CaPt6B2 (P6/mmm), (10-11) surface, 10.8 Å film
functional: HSE
D(E) averaged from about 0.2 eV below to about 0.2 eV above E_F: 0.356 states/eV per atom

PdAg8 (No. 139), (1 0 0) surface, thickness t = 8.6 Å
functional: MVS
D(E) averaged from about 0.2 eV below to about 0.2 eV above E_F: 0.329 states/eV per atom

Sc2ZrN2 (No. 166), (11-20) surface, thickness t = 11.2 Å
functional: GGA-PBEsol
D(E) averaged from about 0.2 eV below to about 0.2 eV above E_F: 0.650 states/eV per atom

MoCo3Al2 (P4/mmm), (110) surface, 7.7 Å film
functional: r²SCAN
D(E) averaged from about 0.2 eV below to about 0.2 eV above E_F: 0.777 states/eV per atom

Ni3ZnAl2 (No. 123), (1 1 0) surface, thickness t = 4.1 Å
functional: LDA
D(E) averaged from about 0.2 eV below to about 0.2 eV above E_F: 0.652 states/eV per atom

Ag4Zn5, (100) film, ~8 Å thick ({110} of the parent cubic lattice), outermost Ag replaced by Cu
functional: r²SCAN
D(E) averaged from about 0.2 eV below to about 0.2 eV above E_F: 0.293 states/eV per atom

Sc2CoSi2 (No. 127)
functional: r2SCAN+rVV10
D(E) averaged from about 0.2 eV below to about 0.2 eV above E_F: 0.687 states/eV per atom

IrNi (I41/amd), (001) surface, 5.6 Å film
functional: LDA
D(E) averaged from about 0.2 eV below to about 0.2 eV above E_F: 1.857 states/eV per atom

Y4ScCu5 (No. 123)
functional: HSE
D(E) averaged from about 0.2 eV below to about 0.2 eV above E_F: 0.509 states/eV per atom

WRhPt (Imm2), (100) surface, 4.1 Å film
functional: r2SCAN+SOC
D(E) averaged from about 0.2 eV below to about 0.2 eV above E_F: 0.889 states/eV per atom

UNi2As2 (P4/nmm)
functional: GGA-PBEsol
D(E) averaged from about 0.2 eV below to about 0.2 eV above E_F: 1.644 states/eV per atom
electron spin polarization in an energy window around E_F: 71.48 %
maximum local spin moment: 1.919 Bohr magnetons

ScPd4Au (No. 65)
functional: GGA-PBEsol
D(E) averaged from about 0.2 eV below to about 0.2 eV above E_F: 0.392 states/eV per atom

Mo8Cr (I4/mmm)
functional: GGA-PBEsol
D(E) averaged from about 0.2 eV below to about 0.2 eV above E_F: 0.629 states/eV per atom
Voigt–Reuss–Hill shear modulus: 122.2 GPa
VRH-averaged elastic modulus E: 319.8 GPa
stiffness matrix element C11: 486.8 GPa
stiffness matrix element C12: 171.5 GPa
stiffness matrix element C13: 175.8 GPa

BaPtZnIn (No. 160), (11-20) surface, thickness t = 4.5 Å
functional: r2SCAN+SOC
D(E) averaged from about 0.2 eV below to about 0.2 eV above E_F: 0.753 states/eV per atom

Sc6MoAs2 (No. 189)
functional: GGA-PBEsol
D(E) averaged from about 0.2 eV below to about 0.2 eV above E_F: 0.731 states/eV per atom
Voigt–Reuss–Hill shear modulus: 46.80 GPa
VRH-averaged elastic modulus E: 118.7 GPa
stiffness matrix element C11: 145.8 GPa
stiffness matrix element C12: 66.59 GPa
stiffness matrix element C13: 58.29 GPa

SrIn5 (No. 65), (1 0 0) surface, thickness t = 9.4 Å
functional: r2SCAN+SOC
D(E) averaged from about 0.2 eV below to about 0.2 eV above E_F: 0.529 states/eV per atom

WRh2 (No. 141), (1 0 1) surface, thickness t = 7.6 Å
functional: r2SCAN+SOC
D(E) averaged from about 0.2 eV below to about 0.2 eV above E_F: 0.818 states/eV per atom

RuPtNi2 (No. 119), (1 0 0) surface, thickness t = 7.3 Å
functional: HISS
D(E) averaged from about 0.2 eV below to about 0.2 eV above E_F: 0.715 states/eV per atom

YbPb3 (No. 221), (1 1 1) surface, thickness t = 11.1 Å
functional: TM
remark: doubtful
D(E) averaged from about 0.2 eV below to about 0.2 eV above E_F: 0.404 states/eV per atom

ScNiGe (No. 62), (0 1 0) surface, thickness t = 8.1 Å
functional: SCAN+rVV10
D(E) averaged from about 0.2 eV below to about 0.2 eV above E_F: 0.333 states/eV per atom

Pd8AuIn2 (No. 71), (0 0 1) surface, thickness t = 6.0 Å
functional: r²SCAN
D(E) averaged from about 0.2 eV below to about 0.2 eV above E_F: 0.848 states/eV per atom

WSnS3Te (No. 44), (1 1 0) surface, thickness t = 10.5 Å
functional: MVS
D(E) averaged from about 0.2 eV below to about 0.2 eV above E_F: 0.179 states/eV per atom

MnAuZn2 (No. 119), (1 0 0) surface, thickness t = 4.0 Å
functional: HSE
D(E) averaged from about 0.2 eV below to about 0.2 eV above E_F: 0.326 states/eV per atom
maximum local spin moment: 4.577 Bohr magnetons

Y3Rh2Au3 (No. 189)
functional: r²SCAN
D(E) averaged from about 0.2 eV below to about 0.2 eV above E_F: 0.440 states/eV per atom